Calculated properties

tetragonal Ti4WN5 [#139] | SCAN+rVV10 | DOS near E_F (about ±0.2 eV): 0.437 states/eV per atom
trigonal W2VCo2Si4 [#156] | optB86b-vdW | DOS near E_F (about ±0.2 eV): 0.304 states/eV per atom
tetragonal Ni5GaSe2 [#139] | DFT-LDA | DOS near E_F (about ±0.2 eV): 0.559 states/eV per atom
cubic ordered Zr0.5Ti0.5Ir3 [#225] | TM | DOS near E_F (about ±0.2 eV): 0.717 states/eV per atom
tetragonal AgZnTe2 [#122], uniaxial strain ∥ [110]: -1.5% | HSE | DOS near E_F (about ±0.2 eV): 0.584 states/eV per atom
tetragonal ScMnAu2 [#123] | PBEsol+SOC (remark: not the ground state) | DOS near E_F (about ±0.2 eV): 0.866 states/eV per atom | maximum site-projected spin moment: 3.717 Bohr magnetons | largest orbital moment magnitude on any atom: 0.011 Bohr magnetons
Mo3C2 [P4/mbm] | r2SCAN+rVV10 | DOS near E_F (about ±0.2 eV): 0.615 states/eV per atom
cubic TaCo2 [#227], at 12 gigapascals | rev-vdW-DF2 | DOS near E_F (about ±0.2 eV): 1.465 states/eV per atom | maximum site-projected spin moment: 0.004 Bohr magnetons
Co2C [Pnnm], -2.25% uniaxial strain along [100], other dimensions held | r2SCAN-L (remark: doubtful: the average over energy may be far from the value at the Fermi level itself, and can even change the other way) | DOS near E_F (about ±0.2 eV): 0.878 states/eV per atom
rhombohedral Ag2S3 [#166], at 7.5 gigapascals | DFT-LDA | DOS near E_F (about ±0.2 eV): 0.407 states/eV per atom
orthorhombic PtPdNiGa [#47] | OFR2 | DOS near E_F (about ±0.2 eV): 0.725 states/eV per atom | Fermi velocity averaged over the Fermi surface: 3.001 10⁵ m/s | spin polarization ratio near the Fermi energy: -40.31 % | maximum site-projected spin moment: 0.539 Bohr magnetons
orthorhombic W4IrPt3 [#42] | AM05 | DOS near E_F (about ±0.2 eV): 0.569 states/eV per atom